Computed values

compound  system  functional  remark  intrinsic coercive field from the path's steepest slope (forward) [MV/cm]  intrinsic coercive field from the path's steepest slope (backward) [MV/cm]
polar orthorhombic (Pca21) Hf0.5Zr0.5O2 with Ca on 3.12% of the cation sites and compensating vacancies on 1.56% of the O sites  stress-free, one quasi-random Zr16Hf15CaO63 cell, uniform polarization reversal through the tetragonal structure  r2SCAN+rVV10  this method missed its lab check; real films switch at far lower fields  10.2  9.0
GaN (wurtzite), Zn content 12.5% and Mo content 4.17% of cation sites  zero external stress, single Ga40Zn6Mo2N48 SQS cell, concerted ferroelectric switching via layered hexagonal geometry  DFT (LDA)  the same calculation in r2SCAN+rVV10 missed its lab check; real films switch at far lower fields  30.0  30.6